| Formula | Symmetry | Theory | Lowest ω_opt(Γ) (< 0 if imaginary) [cm-1] | ⟨ε_∞⟩ | Orientationally averaged refractive index in the long-wavelength limit | Linear birefringence (e-ray index minus o-ray index) |
|---|---|---|---|---|---|---|
| Ba2ZrGeO6 | P4/mmm | GGA-PBEsol | -140.4 | 5.071 | 2.252 | -0.027 |